Calculated properties

r²SCAN gives a statistically disordered mixed crystal of Gd0.25Y0.75AlO3 (No. 62) a ΔH_mix of 1.3 meV/atom, an alloy interaction parameter of 0.034 eV per shared site, a total spin moment per atom of 0.00 μB/atom, a crystallographic density D_x of 5.88 g/cm3 and a volume in excess of the Vegard's law prediction of 0.0 %.
r²SCAN gives a statistically disordered mixed crystal of Ca1.25Sr3.75Si3 (No. 140) a ΔH_mix of 11.2 meV/atom, an alloy interaction parameter of 0.095 eV per shared site, a crystallographic density D_x of 3.10 g/cm3 and a volume in excess of the Vegard's law prediction of 0.1 %.
r2SCAN+rVV10 predicts that a statistically disordered mixed crystal of InGaSe (75% In) (No. 187) has a ΔH_mix of 9.2 meV/atom, an alloy interaction parameter of 0.098 eV per shared site, a crystallographic density D_x of 5.36 g/cm3 and a volume in excess of the Vegard's law prediction of 0.3 %.
r²SCAN gives a statistically disordered mixed crystal of Y3In3WO12 (No. 148) a ΔH_mix of 12.5 meV/atom, an alloy interaction parameter of 0.159 eV per shared site, a crystallographic density D_x of 6.64 g/cm3 and a volume in excess of the Vegard's law prediction of 0.7 %.
r²SCAN predicts that a random alloy of Cu3AsS2.5Se1.5 (I-42m) has a ΔH_mix of 7.1 meV/atom, an alloy interaction parameter of 0.060 eV per shared site, a crystallographic density D_x of 4.99 g/cm3 and a volume in excess of the Vegard's law prediction of 0.0 %.
r2SCAN+rVV10 predicts that a statistically disordered mixed crystal of Ge0.743Pb0.257Te (No. 160) has a ΔH_mix of 25.7 meV/atom, an alloy interaction parameter of 0.269 eV per shared site, a crystallographic density D_x of 6.64 g/cm3 and a volume in excess of the Vegard's law prediction of 1.8 %.
r²SCAN predicts that a random alloy of Mn0.75Sc0.25CoSi (Pnma) has a ΔH_mix of 31.3 meV/atom, an alloy interaction parameter of 0.500 eV per shared site, a crystallographic density D_x of 6.09 g/cm3 and a volume in excess of the Vegard's law prediction of 0.6 %.
r2SCAN+rVV10 predicts that a statistically disordered mixed crystal of Pt0.25Ni0.75Te2 (No. 164) has a ΔH_mix of 6.6 meV/atom, an alloy interaction parameter of 0.105 eV per shared site, a crystallographic density D_x of 8.27 g/cm3 and a volume in excess of the Vegard's law prediction of 0.4 %.
r2SCAN+rVV10 predicts that a statistically disordered mixed crystal of Pb0.25Mn0.75S (No. 225) has a ΔH_mix of 77.7 meV/atom, an alloy interaction parameter of 0.828 eV per shared site, a crystallographic density D_x of 5.30 g/cm3 and a volume in excess of the Vegard's law prediction of 2.6 %.
r²SCAN gives a statistically disordered mixed crystal of MgTi0.625Ge0.375O3 (No. 148) a ΔH_mix of 14.3 meV/atom, an alloy interaction parameter of 0.305 eV per shared site, a crystallographic density D_x of 4.28 g/cm3 and a volume in excess of the Vegard's law prediction of 0.1 %.